| Formula | Symmetry | System | Theory | Remark | Result |
|---|---|---|---|---|---|
| amorphous SiO2 surface with an OH density of 4.1 nm⁻² | - | reaction O-SiH2I* + H2O → O-SiH2(OH)* + HI (co-reactant's ligand exchange; following O-H* + SiH2I2 → O-SiH2I* + HI; the grafted Si is bonded to one O of the surface), surface supercell of 1.45 nm² | r²SCAN+rVV10 | one patch of a glass that a learned potential made | zero-point correction to E_a from the adsorbed state 0.02 eV; zero-point vibrational energy (ZPVE) correction to the TS energy, relative to the separated reactants 0.12 eV; ZPE correction to the adsorption energy of the unreacted adsorbed state 0.10 eV; change in the reaction energy on including ZPE, for separated reactants going to separated products -0.03 eV |
| RhCl(OH)⁺ formation from gas-phase RhCl2(OH) (e⁻ + RhCl2(OH) → RhCl(OH)⁺ + Cl + 2e⁻) | - | - | ωB97M-V//ωB97X-D3(BJ) | not checked against measurements; a ground state's spin is unsure | thermodynamic threshold (T = 0 K) 12.04 eV |
| diamond cubic elemental silicon | Fd-3m, cubic | Vac_Si-C_Si complex, most stable geometry for each charge state | DFT-HSE06 | the spin is unsure | charge-state transition level (1-/0) referenced to the VBM 0.60 eV; pressure dependence of the (0/-1) level above E_V, d(E_T − E_V)/dP -18 meV/GPa; pressure coefficient of the energy separation from the (0/-1) level up to the CBM 0 meV/GPa |
| amorphous WO3 with 4.1 × 10¹⁴ OH/cm² (model of W native oxide) | - | reaction [C4H9S]* + MoCl5 → Cl* + [C4H9S]MoCl4 at a full inhibitor layer of butanethiol (bound by BuSH + OH* → C4H9S* + H2O; 4.1 per nm²), supercell area of 1.46 nm² | optB88-vdW//r²SCAN+rVV10 | not checked against measurements; a structure isn't fully relaxed; one patch of a glass that a learned potential made; other bonds change too | reaction energy to the adsorbed products, relative to the separated reactants -0.42 eV |
| amorphous InGaZnO4 of low density (5.53 g/cm³) | - | O atom (neighbours Zn at 2.05 Å (which has 4 O), In at 2.06 Å (5 O), In at 2.10 Å (4 O), Zn at 2.16 Å (5 O); 3.43 Å from the defect) at an O vacancy holding one H (charge 0; as H on metal; the missing O was bonded to 2 In and 1 Ga; nearest metals In at 1.9 Å, Ga at 2.0 Å, In at 2.2 Å, Zn at 3.9 Å and Zn at 3.9 Å) | LAK on r²SCAN geometries | a learned potential made the glass; this form is never the stable one in HSE06 | spin-up minus spin-down s-electron count in the atomic PAW sphere 0.005 electrons; p-projected spin density integrated over the atomic PAW sphere 0.063 electrons |
| amorphous In-Ga-Zn-O (In:Ga:Zn = 5:1:3) | - | In atom (bonded to 6 O; 3.02 Å from the defect) at interstitial H (charge -1; as a hydroxyl; nearest metals Zn at 2.3 Å, Zn at 2.6 Å, Zn at 2.6 Å, In at 2.7 Å and Ga at 3.0 Å) | LAK on r²SCAN geometries | such values missed their lab check, which had only other elements; a learned potential made the glass; it may ionize in a larger cell; metals trap two of the electrons, and in HSE06 such forms are almost never as stable as charge +1 | ¹¹⁵In quadrupole coupling C_Q (eQV_zz/h) -82 MHz |
| hexafluorobutadiene adsorbed on Ru(0001), with a quarter layer of O in hcp hollows (2×2) | - | coverage 0.99 per nm², intact | r²SCAN+rVV10 | at best metastable, as a reacted form is lower in r2SCAN+rVV10; a bond of the surface opens | surface preparation energy (distortion to the adsorption geometry) 1.64 eV; deformation energy of the adsorbate 4.35 eV; ΔE_int of the deformed adsorbate and slab -8.31 eV; nonlocal dispersion contribution to the adsorption energy -0.75 eV |
| a 5-layer stack of WS2 in AbA BcB AbA BaB CbC stacking | - | sites lettered from the bottom, anions in capitals | r²SCAN+rVV10 | not checked against measurements | interlayer E_bind (per interface) 22.42 meV Å⁻²; potential step (top vacuum minus bottom vacuum) 55.1 mV; 2D electric polarization along the upward surface normal 0.488 pC/m |
| gas-phase oxidative addition RhCp + SiH2Cl2 → RhH(SiHCl2)Cp | - | - | ωB97M-V//ωB97X-D3(BJ) | this method missed its lab check on transition metals' reaction enthalpies | heat of reaction ΔH at 298 K -203.0 kJ mol⁻¹; Gibbs free energy of reaction at 100 °C and 1 bar -138.5 kJ mol⁻¹; Gibbs free energy of reaction at 200 °C and 1 bar -120.6 kJ mol⁻¹; Gibbs free energy of reaction at 300 °C and 1 bar -102.7 kJ mol⁻¹; Gibbs free energy of reaction at 400 °C and 1 bar -84.9 kJ mol⁻¹ |
| bare RuAl(110) | - | surface Al atom (bonded to 6 Ru and 2 Al, and to 2 F of the adsorbate; 0.2 Å above the adsorbate-free surface's top heavy atom) beside reacted SF6 (split into F3S (on Ru), 2 × F (on Al and Ru) and F (on Al)), coverage 1.00 per nm² | RPBE ΔSCF on r²SCAN+rVV10 geometries | its lab check passed, but had no case like this; other products may be lower | Al 2p3/2 chemical shift referenced to the substrate's own Al 2p3/2 line 1.36 eV |
| gaseous Cu(OAc)2⁺ | - | singlet, cation of: bis(acetato)copper | ωB97X-D3(BJ) | - | Cu–O distance (center to ligand) 1.847 angstrom; smallest O–Cu–O valence angle 70 deg; largest O–Cu–O bond angle 180 deg |
| rhenium at the [1-10] tilt Σ3 (111) symmetric coincidence-site-lattice grain boundary in BCC Mo | - | most compressed Mo substitutional site, solute coverage 1/0.69 nm⁻² | DFT-r2SCAN | this method missed its lab check | E_seg vs. substitutional solute in bulk Mo (E_seg < 0: segregation favored) -0.48 eV |